Crystal  Symmetry  Functional  E$_{form}$ [eV atom⁻¹]
Be$_{2}$Zn$_{3}$SSe$_{4}$  R3m  r2SCAN  -0.86